With harmonic transition-state theory on r²SCAN+rVV10//rev-vdW-DF2, we obtain for the dissociation of adsorbed HCOOH into adsorbed HCOO and H on I-precovered Mo(110) (5.3 I atoms per nm²) (slab cell with a surface area of 1.12 nm²) (remark: the same calculation in rev-vdW-DF2 missed its lab check on clean surfaces' barriers; the layer rearranges into a higher form than its reference, and a lower one may exist) a decadic logarithm of the forward rate coefficient in s⁻¹ at 200 °C of 11.3, a decadic logarithm of the forward rate coefficient in s⁻¹ at 300 °C of 11.8, a decadic logarithm of the forward rate coefficient in s⁻¹ at 400 °C of 12.2 and a lg(k_rev/s⁻¹) at 300 °C, site-normalised, unit coverages of 0.8.

With HSE06 on r²SCAN+rVV10 geometries, we obtain for a 6-layer stack of BN in Ab Bc Ca Bc Ca Ab stacking (registry given bottom first, anions in caps) (remark: not checked against measurements) a VBM weight on layer 6 from the bottom of 0.00 %, an E_CBM at M w.r.t. the vacuum above the top surface of -0.844 eV, a layer 1 contribution to the CBM (layers counted from the bottom) of 1 %, a layer 2 contribution to the CBM (layers counted from the bottom) of 2 %, a layer 3 contribution to the CBM (layers counted from the bottom) of 13 % and a layer 4 contribution to the CBM (layers counted from the bottom) of 22 %.

Calculations on the substitutional-interstitial Ti-C pair (Ti on the Rh site) in rhodium metal (Rh) [Fm-3m, cubic] (108-site supercell, pair separation 4.27 Å, 1 common host neighbor, C coordinated by 6 Rh) with DFT-r2SCAN (remark: not checked against measurements) yield a pair binding energy (positive when binding is favorable) of 0.055 eV.

With rev-vdW-DF2//r²SCAN+rVV10, we obtain for Hf(NMe2)4 adsorbed on fluorinated rutile GeO2(110), with 5.6 terminal F and 5.6 bridging F per nm² (not dissociated, surface concentration 0.93E14 cm-2) (remark: not checked against measurements; the gap nearly closes, so it's sensitive to the cell and method; a lower structure may have been missed; depends on the slab's thickness) an adsorption energy, defined as E(adsorbate/surface) − E(surface) − E(free adsorbate) of -1.95 eV.

With optB88-vdW on rev-vdW-DF2 geometries, we obtain for an ordered monolayer of the thiol C11H25NS (R-SH → RS* + H*, R = 11-aminoundecyl, H* on a surface anion) on bare monoclinic ZrO2(-111) (2.25 molecules per nm², 1 per cell) (remark: not checked against measurements) a monolayer formation energy per molecule from the uncoated substrate and the vapor (negative values favorable) of -2.82 eV.

With rev-vdW-DF2, we obtain for an ordered monolayer of the amine C18H39N (R-NH2 → RNH2*, R = octadecyl) on bare Pt(111) substrate (5 molecules/nm², 1 per cell) (remark: not checked against measurements) a monolayer formation energy per molecule from the uncoated substrate and the vapor (negative values favorable) of -2.31 eV, an area-normalized reaction energy with respect to the uncoated substrate and the vapor (negative values favorable) of -11.5 eV/nm² and a work function of the bare surface of 5.99 eV.

With rev-vdW-DF2 with HSE06 band edges, we obtain for Re on Si's site in ZrSiO4 [I41/amd] (with the pure elements as reservoirs) (remark: not checked against measurements) a formation energy with the Fermi level at midgap of 7.33 eV and a favoured charge state with the Fermi energy at the middle of the band gap of 1 e.

With DD-RSH-CAM, we obtain for the point defect Co_Nb in B-niobium(V) oxide [C2/c, monoclinic] a shortest Co–O separation, defect charge +6 of 1.73 angstrom, a Co off-site displacement, q = +6 of 1.33 angstrom, a shortest Co–O separation, defect charge +5 of 1.77 angstrom, a Co off-site displacement, q = +5 of 1.38 angstrom, a shortest Co–O separation, defect charge +4 of 1.74 angstrom and a Co off-site displacement, q = +4 of 1.58 angstrom.

With LC-ωPBE-D3(BJ)/SMD//B3LYP-D4, we obtain for the aqueous reaction HF + H4F2N2Si2 (SMILES F[Si]1(F)N[SiH2]N1) → SiF3(NHSiH2NH2) (undissociated solutes at 1 mol L⁻¹ in pure water, no explicit solvent molecules) (remark: checked against only a few measurements; the continuum hydrates HF too weakly) a G(products) − G(reactants) at 25 °C of -117.3 kJ mol⁻¹.

Calculations on the point defect Ge_Cd in cadmium telluride (CdTe) (ground-state structure at each charge state q) with DFT-r2SCAN (remark: not checked against measurements) yield a relaxation volume in charge state +1 with the Fermi level at the valence band maximum of 3.6 Å^3, a ΔV_rel (q = +1, EF = EC) of 16.4 Å^3, a dΔE_f/dε for (001) in-plane biaxial strain (positive in tension), q = +1, εF = 0 at the VBM of -6 meV/% and a linear coefficient of E_f(ε) for uniaxial stress in the [110] direction, ε > 0 in tension, charge state +1, εF at the VBM of -3 meV/%.

With DFT-r2SCAN, we obtain for Mo substituting for Si at the (114)[1-10] symmetric tilt grain boundary in C11b WSi2 (one solute atom per 0.82 nm²) (remark: not checked against measurements; the fracture surfaces are metastable) a Δ(2γ_int) per solute atom in the Rice-Wang model, solute at its most stable site on either fracture surface (negative = embrittling) of 0.20 eV, a work of separation with solute minus that without, per area (solute at the most stable site of either fracture surface) of 0.04 J m⁻² and a solute segregation energy to the free surface of WSi₂, substitutional bulk reference, most favourable site on either fracture surface (negative favours segregation) of -3.00 eV.

Calculations on the etch step COF2(g) → COF (on 1 Al and 1 N) + F (on 1 Al), with the surface's Al-N formed, and Al-N parted (COF2 breaking its C-F bond) on bare AlN(10-10) slab (A_cell = 0.93 nm²) with rev-vdW-DF2//r²SCAN+rVV10 (remark: not checked against measurements; crowded by its periodic images) yield a product energy minus the sum of the isolated reactant energies of -4.84 eV.

Calculations on an O atom (bonded to 2 In and 1 Ga; 3.96 Å from the defect) at interstitial H (charge -1; as a hydroxyl; nearest metals Ga at 2.4 Å, In at 2.7 Å, Ga at 2.8 Å, Ga at 3.0 Å and Ga at 3.0 Å) in amorphous In-Ga-Zn oxide (In:Ga:Zn = 3:2:1) with HSE06 on r²SCAN geometries (remark: such values missed their lab check; a learned potential made the glass; metals trap two of the electrons, and in HSE06 such forms are almost never as stable as charge +1) yield a ¹⁷O QCC (C_Q) of 5.43 MHz.

With DD-r²SCAN, we obtain for a nearest-neighbor Ta_Hf–N_O pair in HZO (HfZrO₄) [Pc, monoclinic] (atomically ordered alloy, global-minimum geometry for each charge state q) (remark: not checked against measurements) a relaxation volume in charge state -2 with the Fermi level at the valence band maximum of 5.4 Å^3, a ΔV_rel (q = -2, EF = EC) of 1.1 Å^3, a dΔE_f/dε for (001) in-plane biaxial strain (positive in tension), q = -2, εF = 0 at the VBM of -71 meV/% and a linear coefficient of E_f(ε) for uniaxial stress in the [100] direction, ε > 0 in tension, charge state -2, εF at the VBM of 21 meV/%.

With DD-PBE0 on HSE06 geometries, we obtain for interstitial Mo in 4H-SiC [P63mc] (4H polytype, charge +2, spin 1, about Cs symmetry, nucleus: Si with 4 C at 1.88 to 1.89 Å, 3.66 Å from the atom with the most spin, mean of 2 alike) (remark: the ground state is unsure) a Voronoi atomic spin population ρ of 0.007 electrons.

Calculations on the reaction Ir(EtCp)(chd)(g) + 39/4 O2(g) → Ir(s) + C6H6(g) + 7 CO2(g) + 11/2 H2O(g) (chd: 1,3-cyclohexadiene) with ωB97M(2) with measured sublimation enthalpies (remark: the same calculation in ωB97M-V missed its lab check) yield a reaction enthalpy at 298 K of -41.90 eV.

Calculations on interstitial H near the interface of amorphous Al2O3 on SnO(001) (distance 0.0 Å into SnO from interface 1, bonding: 1 O at q = +1, 1 Sn at q = -1) with HSE06+D3(BJ) (remark: one site in one model) yield a net spin polarization N↑ − N↓ in charge state -1 of 0.00 Bohr magnetons, a nearest-neighbour distance of the H atom (H–Sn), q = -1 of 1.853 angstrom and a q_IAO(H), charge state -1 of -0.23 e.

With rev-vdW-DF2, we obtain for the band of the antisymmetric Al-O stretch of O bonded to three Al and Hf (mixed with the symmetric Hf-O stretch of O bonded to three Al and Hf; Al-O stretch of O bonded to three Al and Hf; one mode per cell) at the reacting site after the step HfCl4 → HfCl3* + Cl* on bare α-Al₂O₃(0001) slab (1.4 nm² per periodic cell) (remark: not checked against measurements; other bonds also changed, which the equation doesn't show; the product may have lower forms) an IR band intensity per simulation cell (electric field along the surface normal) of 35 km/mol.

With PBEsol on r²SCAN geometries, we obtain for Be migration by the vacancy mechanism in Ru2Al3 [I4/mmm] (on Al's site, paired with a vacancy of Al) (remark: the same calculation in r2SCAN missed its lab check) a Q at fixed vacancy concentration of 0.95 eV.

Calculations on the band of the O-H stretch of OH bonded to Si (one mode per cell) at the reacting site before the step O-SiMe3* + Si2Cl6 → O-Si(SiCl3)Cl2* + SiMe3Cl (earlier: SiMe3(NMe2) binds at O-H and loses NMe2 as HNMe2; SiCl3 = trichlorosilyl) on alpha-cristobalite SiO₂ (101) surface carrying 4.9 × 10¹⁴ single silanols/cm² (1.6 nm² per periodic cell) with DFT-PBEsol (remark: not checked against measurements) yield an IR band intensity per simulation cell (electric field along the surface normal) of 32 km/mol.

With DFT-HSE06, we obtain for a Si atom (bonded to 3 O at 1.65 to 1.66 Å and 1 Si at 2.49 Å; 1.4 Å from the defect's centre; 2.8 Å into the amorphous SiO2 from the Si/SiO2 interface at the channel's lower face) at an O vacancy (charge 0; 1.7 Å into the amorphous SiO2 from the SiO2/Hf0.5Zr0.5O2 interface nearest the channel's lower face) in a stack of Hf0.5Zr0.5O2/SiO2 on Si(001) (remark: one small model of the interface) an IAO partial charge on Si in the ground state of 1.40 e.

With optB88-vdW//rev-vdW-DF2, we obtain for Si₂Cl₆ adsorbed on the Cp-precovered, Ni/Si-terminated NiSi(111) surface (1.9 Cp/nm²) (slab cell with a surface area of 1.54 nm²) (remark: the same calculation in rev-vdW-DF2 missed its lab check on clean surfaces) an energy of adsorption (negative = exothermic) of -0.96 eV.

Calculations on a top Zn atom (originally bonded to 5 F) carrying 2 acac (the surface has 2 F fewer) on (101)-oriented ZnF₂ surface (1.32 nm² slab cell) with r²SCAN+rVV10 (remark: a state may be metastable) yield an atomic charge of Zn from Bader analysis of 1.50 e, a Q_Bader(ligands, total) of -1.29 e, an outward displacement Δz of the zinc atom of 0.39 angstrom, a bond length from the Zn atom to its nearest bonded surface atom of 2.00 angstrom and a remaining surface coordination of the Zn atom, ligands excluded of 3.

With rev-vdW-DF2, we obtain for the band of the W-C stretch of CH bonded to two C and W (mixed with the symmetric W-C stretch of CH bonded to two C and two W; C-C stretch of CH bonded to two C and W; the lower in wavenumber of 2 such; one mode per cell) at the reacting site after the step RuCp2 → Ru(C5H5)* + C5H5* on adsorbate-free W(110) (1.1 nm² per periodic cell) (remark: not checked against measurements; the product may have lower forms) an IR band intensity per simulation cell (electric field along the surface normal) of 0.0 km/mol.